Calculated properties

formula; case; theory; remark; smallest-magnitude principal value of the ⁶⁷Zn hyperfine tensor [MHz]; middle ⁶⁷Zn A-tensor principal value (ordered by magnitude) [MHz]; largest-magnitude principal value of the ⁶⁷Zn hyperfine tensor [MHz]
wurtzite ZnO; Pd_Zn center, charge -1, spin 1/2, about Cs symmetry, nucleus: Zn with 4 O at 1.97 to 1.98 Å, 5.05 Å from the atom with the most spin; DFT-HSE06; the isotropic part lacks core polarization; 2.74; 2.79; 3.57